First-principles data

NbRuIrMo (Pmmm) | sX-LDA | density of states N(E) averaged over approximately E_F ± 0.2 eV 0.754 states/eV per atom | avg. Fermi velocity v_F 7.209 10⁵ m/s
TiIrCu (Cmcm, #63) | DFT (PBEsol) | density of states N(E) averaged over approximately E_F ± 0.2 eV 0.401 states/eV per atom
NbW4Mo (C2/m, #12), +3% strain along the [010] axis, no transverse cell relaxation | HSE06 hybrid DFT | density of states N(E) averaged over approximately E_F ± 0.2 eV 0.287 states/eV per atom | strain energy per atom 20.17 meV atom⁻¹ | axial stress under uniaxial loading (tensile positive) 12.78 GPa
AgNiCu2 (Pmm2, #25) | HSE06 hybrid DFT | density of states N(E) averaged over approximately E_F ± 0.2 eV 0.277 states/eV per atom | avg. Fermi velocity v_F 8.164 10⁵ m/s
La2PSe (P4/mmm, #123), constrained to the La2AsSe lattice | LDA+SOC | density of states N(E) averaged over approximately E_F ± 0.2 eV 0.390 states/eV per atom | avg. Fermi velocity v_F 6.546 10⁵ m/s
ordered ScSe0.5S0.5 (R3m, #160) | DFT (PBEsol) | density of states N(E) averaged over approximately E_F ± 0.2 eV 0.490 states/eV per atom | avg. Fermi velocity v_F 2.978 10⁵ m/s | isotropic shear modulus μ (Hill approximation) 56.15 GPa | E_Hill 141.5 GPa | C11 161.1 GPa | C12 49.97 GPa
Ca2N2H (C2/c, #15), constrained to the Ba2N2H lattice | DFT (PBEsol) | density of states N(E) averaged over approximately E_F ± 0.2 eV 0.607 states/eV per atom
Hf2W3 (R-3m) | r²SCAN+SOC | density of states N(E) averaged over approximately E_F ± 0.2 eV 0.888 states/eV per atom